compound & symmetry & system & functional & remark & theoretical smallest direct gap [eV] \\
\hline
Mg2Cd3Se2Te3(100) surface & Imm2 & 6.7 Å thick layer & DFT-HSE06 & doubtful: the cells may differ in a second way, such as a distortion that only some of them made, so their differences needn't come from the stated change & 2.284 \\
Ba2SrB2O6 & C2/m & (100) surface, 8.5 Å film & N12 & - & 2.657 \\